Calculated properties

PET-OMat-S (machine-learned potential) predicts that tetragonal LiNaGa₂S₄ (space group I-4, No. 82) has a bulk modulus of 40 GPa.
GGA-PBEsol predicts that orthorhombic Ga₂AlSb₂As (space group Imm2, No. 44) has a bulk modulus of 58 GPa.
r²SCAN gives hexagonal TiCuIn (space group P6₃/mmc, No. 194) a bulk modulus of 118 GPa.
PET-MAD-S 1.6 (machine-learned potential) predicts that hexagonal Hf₅Zn (space group P-62m, No. 189) has a bulk modulus of 91 GPa.